Calculated properties

Pt2P3N (No. 4) by optB86b-vdW (remark: doubtful: the gap is so narrow that the bands may be inverted) → harmonic mean of the directional hole effective masses 0.240 m₀